Calculated properties

formula, system, theory, remark, ⁶⁷Zn C_Q [MHz]
low-density amorphous InGaZnO4 (5.24 g/cm³), "Zn atom (bonded to 4 O; 3.33 Å from the defect) at an O vacancy (charge +2; the missing O was bonded to 1 Ga and 2 Zn; nearest metals Zn at 1.9 Å, Zn at 2.0 Å, Ga at 2.2 Å, Zn at 3.3 Å and Ga at 3.5 Å)", LAK on r²SCAN geometries, such values missed their lab check; a learned potential made the glass, -19.3